Computed values

r2SCAN+rVV10 predicts that C6H6AgNO2 in P21/c has a mean net atomic charge of Ag from Bader analysis of 0.73 e, a mean net atomic charge of C from Bader analysis of 0.46 e, a mean net atomic charge of O from Bader analysis of -1.22 e, a mean net atomic charge of N from Bader analysis of -1.37 e and a mean net atomic charge of H from Bader analysis of 0.05 e.
DFT-r2SCAN predicts that Zr2FeSi2 in Immm has a mean net atomic charge of Zr from Bader analysis of 1.42 e, a mean net atomic charge of Fe from Bader analysis of -0.44 e and a mean net atomic charge of Si from Bader analysis of -1.20 e.
r2SCAN+rVV10 predicts that C10H26IKN2O6 in P-1 has a mean net atomic charge of K from Bader analysis of 0.90 e, a mean net atomic charge of C from Bader analysis of 0.53 e, a mean net atomic charge of O from Bader analysis of -1.28 e, a mean net atomic charge of N from Bader analysis of -1.04 e, a mean net atomic charge of H from Bader analysis of 0.16 e and a mean net atomic charge of I from Bader analysis of -0.73 e.
DFT-r2SCAN predicts that Sr3Rh4Al12 in P63/mmc has a mean net atomic charge of Sr from Bader analysis of 1.22 e, a mean net atomic charge of Rh from Bader analysis of -3.76 e and a mean net atomic charge of Al from Bader analysis of 0.95 e.
DFT-r2SCAN predicts that Rb2PO3F in Pnma has a mean net atomic charge of Rb from Bader analysis of 0.89 e, a mean net atomic charge of P from Bader analysis of 3.83 e, a mean net atomic charge of O from Bader analysis of -1.58 e and a mean net atomic charge of F from Bader analysis of -0.87 e.
DFT-r2SCAN predicts that Mg4Ni in Ibam has a mean net atomic charge of Mg from Bader analysis of 0.87 e and a mean net atomic charge of Ni from Bader analysis of -3.49 e.
DFT-r2SCAN gives Cr2FeC2 in Cmcm a mean net atomic charge of Cr from Bader analysis of 1.04 e, a mean net atomic charge of Fe from Bader analysis of 0.74 e and a mean net atomic charge of C from Bader analysis of -1.42 e.
DFT-r2SCAN gives CaAu2Si in Cmcm a mean net atomic charge of Ca from Bader analysis of 1.43 e, a mean net atomic charge of Au from Bader analysis of -0.88 e and a mean net atomic charge of Si from Bader analysis of 0.34 e.
r2SCAN+rVV10 gives Ca2LaBiN in P4/mmm a mean net atomic charge of Ca from Bader analysis of 1.33 e, a mean net atomic charge of La from Bader analysis of 1.36 e, a mean net atomic charge of Bi from Bader analysis of -2.05 e and a mean net atomic charge of N from Bader analysis of -1.97 e.
r2SCAN+rVV10 gives Cs6At2Br3 in C2/m a mean net atomic charge of Cs from Bader analysis of 0.77 e, a mean net atomic charge of At from Bader analysis of -0.81 e and a mean net atomic charge of Br from Bader analysis of -0.85 e.
DFT-r2SCAN predicts that CaRuF5 in P21/c has a mean net atomic charge of Ca from Bader analysis of 1.71 e, a mean net atomic charge of Ru from Bader analysis of 1.83 e and a mean net atomic charge of F from Bader analysis of -0.71 e.
DFT-r2SCAN predicts that TiFePtAl in F-43m has a mean net atomic charge of Ti from Bader analysis of 1.47 e, a mean net atomic charge of Fe from Bader analysis of -0.58 e, a mean net atomic charge of Pt from Bader analysis of -2.70 e and a mean net atomic charge of Al from Bader analysis of 1.81 e.